Simulation summary

formula & symmetry & system & lab value & theory & result \\
\hline
AsO$_{6}$ScSr$_{2}$ & Fm$\bar{3}$m & - & - & r2SCAN & net magnetic moment μ 0.0 Bohr magnetons per atom \\
SiAsSe & Pnna & (001) surface, against: water & - & r²SCAN+rVV10 & semilocal ionization energy 5.72 eV; EA (semi-local DFT) 3.55 eV \\
CaO$_{2}$ (calcium peroxide) & C2/c & - & - & r2SCAN & compression modulus 99 GPa \\
YAgF4 & Cm & - & - & HSE06 & theoretical smallest direct gap 4.76 eV; theoretical band gap in the presence of spin-orbit coupling 4.58 eV \\
Pb$_{8}$Te & I4/mmm & - & - & r²SCAN+rVV10 & theoretical density 10.81 g/cc; formation energy ΔE$_{cp}$ relative to the most competing phases 98 meV per atom; cohesive energy 3.05 eV/atom; N(E$_{F}$) 0.51 per eV per atom \\
SrLa8Zr7N16 & R-3m & - & - & r2SCAN & average volume per atom 15 Å³ per atom \\
AlGaMo & Cmcm & - & - & r2SCAN & compression modulus 161 GPa \\
InRh3Te2S3 & P212121 & - & - & HSE06 & theoretical band-gap energy 0.7 eV \\
bixbyite titanium(III) oxide & - & - & Ti2O3 (R-3c): shear modulus 94.5 GPa & r²SCAN+U & shear modulus G 65 GPa; E-modulus 175 GPa \\
O$_{10}$RuTi$_{4}$ & P4$_{2}$/mnm & - & - & r2SCAN & theoretical band-gap energy 0.7 eV \\
Ir$_{2}$PtZr & P4/mmm & (110) facet & - & r2SCAN & surface energy per unit area 2.8 J m-2 \\
SrCo2Al9 & P6/mmm & (10-11) surface, no spin & - & r2SCAN & work function 3.7 eV \\